Calculated properties

[LAK] B1 titanium monocarbide: density of states within about 0.2 eV of the Fermi level = 0.117 states/eV per atom
[HSE06 hybrid DFT] Cu4Ni2Pd [P-1, #2]: volume = 12 Å³/atom
[PBEsol+U] AgCoRhF6 [P312]: net moment = 0.3 μB/atom
[DFT (PBEsol)] ordered Tl2Cd0.5Hg0.5SiTe4 [P-42m, #111] (remark: doubtful): extinction coefficient at 589 nm = 1.355